Crystal & Case & Method & Remark & Result \\
\hline
cubic GaAs & H-Mg pair (H_i–Mg_Ga), in its lowest form at each charge & r2SCAN & - & lowest principal value of the elastic dipole (positive if it expands the crystal) (charge 0) 5.5 eV; middle principal value of the elastic dipole (positive if it expands the crystal) (charge 0) 8.1 eV; highest principal value of the elastic dipole (positive if it expands the crystal) (charge 0) 8.2 eV \\
N vacancy near the interface of Al0.25Ga0.75N strained in-plane to the GaN(0001) lattice & 6.0 Å into the Al0.25Ga0.75N from interface 1, the Ga face, (0001), of GaN against Al0.25Ga0.75N, total charge +2, reaction: H in the N vacancy → the vacancy + H on a nearby anion & r2SCAN + harmonic transition-state theory & one path at one site in one model; only H's modes are counted; no tunnelling; not checked against measurements & kinetic isotope effect on the forward rate, hydrogen over deuterium (at 125 °C) 1.2; kinetic isotope effect on the forward rate, hydrogen over deuterium (at 400 °C) 1.3; kinetic isotope effect on the reverse rate, hydrogen over deuterium (at 125 °C) 4.1; kinetic isotope effect on the reverse rate, hydrogen over deuterium (at 400 °C) 2.4 \\
self-trapped holes (a peroxide at charge +2) in amorphous Ga-Zn oxide (Ga:Zn = 1:5) & on atoms within a few Å of an O site at the top of the valence band, originally bonded to Zn at 1.90 Å, Zn at 1.98 Å, Zn at 1.98 Å, Zn at 2.01 Å & HSE06 (relaxed in HSE06) & a learned potential made the glass; not checked against measurements, and a related check on crystals missed; one site in one model; includes a lasting rearrangement of the glass & effective correlation energy U -0.65 eV \\
tetragonal (P42/nmc) phase of Hf0.25Zr0.75O2 doped with La on 6.25% of cation sites, with 1.56% of the O sites vacant for charge compensation & stress-free, one quasi-random Zr23Hf7La2O63 cell & PBEsol & not checked against measurements & mean optical permittivity 5.42 \\